First-principles data

triclinic Gd$_{4}$Sc$_{4}$W$_{3}$MoO$_{24}$ in P1 | r2SCAN meta-GGA | density: 6.88 g/cm³ | energy above competing phases: 0 meV/atom | cohesive energy: 6.83 eV/atom
PdGe3O8 in Cmmm, temperature: 300 | Boltzmann equation in r2SCAN | mean lattice thermal conductivity in r2SCAN at 300 K: 39.2 W/(m K) | lattice thermal conductivity in its worst direction at 300 K by the Boltzmann equation in r2SCAN: 31.02 W/(m K) | ratio of the best direction's lattice thermal conductivity to the worst's at 300 K by the Boltzmann equation in r2SCAN: 1.70 | mean width of the phonons, as a share of their frequency, at 300 K by the Boltzmann equation in r2SCAN: 0.76 % | share of the lattice thermal conductivity that is tunnelling between modes at 300 K by the Boltzmann equation in r2SCAN: 1.19 %
Tb5Fe12Sb7 in P4/mmm | r2SCAN meta-GGA (remark: 4f moments left out; the magnetic order is undecided) | largest atomic moment: 3.10 μB | magnetisation: 0.78 T | size of the spin polarisation at Fermi level: 26 % | lead of parallel spins over the best other order: 0.0 meV per magnetic atom
arsenopyrite-type FeAsSe | HSE06 hybrid DFT | calculated band gap: 1.2 eV; vs measured: band gap = 0.6 eV (arsenopyrite type, ceramic, thermal gap, from resistivity at 600-900 K, resistivity vs temperature)
trigonal WSeS in P$\bar{3}$m1, carriers: holes | a thermal average over PBEsol's bands (fitted to HSE06's) | holes' conductivity mass on HSE06's bands: 0.652 mₑ
BaMg2BiSb in P3m1 | r2SCAN meta-GGA | density: 5.14 g/cm³ | energy above competing phases: 2 meV/atom | cohesive energy: 2.93 eV/atom
rhombohedral Ag$_{3}$NSeO$_{3}$ (11$\bar{2}$0) surface in R3c | r2SCAN meta-GGA | surface energy: 0.5 J/m²
Na2AlNbO5 in Ima2 | r2SCAN meta-GGA | formation energy: -2.8 eV per atom
6H-GaP, temperature: 300, bands: hse06, carriers: holes, doping: 19 | phonons at Γ and the response to a field (r2SCAN) | static permittivity, as AMSET was given it: 11.3 | polar phonon's effective energy: 49 meV
θ-AlF$_{3}$ | r2SCAN meta-GGA | electronic permittivity: 1.85 | lowest optical vibration at Γ: 13 cm⁻¹ | highest vibration at Γ, with the longitudinal shift: 822 cm⁻¹
CuPt-ordered Ga$_{2}$AsP in R3m | AMSET without the carriers' screening of phonons (r2SCAN's bands fitted to HSE06's, with spin-orbit coupling) | share of polar phonons in the pure crystal's scattering of holes at 900 K: 84 % | ratio of the best axis's peak power factor with holes at 900 K by AMSET to the worst axis's at that doping: 1.2 | peak power factor with holes at 900 K by AMSET along the best axis: 54.0 μW/(cm K²) | conductivity with 10¹⁹ holes per cm³ at 900 K by AMSET: 69 S/cm | mobility with 10¹⁹ holes per cm³ at 900 K by AMSET: 43 cm²/(V s)
monoclinic CdZr$_{4}$N$_{6}$ in C2/m | DFT (PBEsol) | formation energy: -1.4 eV per atom
monoclinic Li$_{2}$Ba$_{4}$SrGa$_{2}$P$_{4}$H$_{2}$S$_{2}$ in Pc | Meep, on r2SCAN with the gap of HSE06 | wire-grid extinction ratio at 248 nm: 41.7 dB | wire-grid transmittance at 248 nm: 43 %
calcite-type GaBO$_{3}$, temperature: 300 | r2SCAN meta-GGA | lattice thermal conductivity along c at 300 K by the Boltzmann equation in r2SCAN: 17.47 W/(m K) | rise in the lattice thermal conductivity in r2SCAN at 300 K with one isotope of each element: 2.0 %
SrCd2Sb2 in P-3m1 | HSE06 hybrid DFT | calculated band gap: 0.6 eV
orthorhombic ZnSi$_{2}$O$_{5}$ in Pnnm | r2SCAN meta-GGA | formation energy: -2.4 eV per atom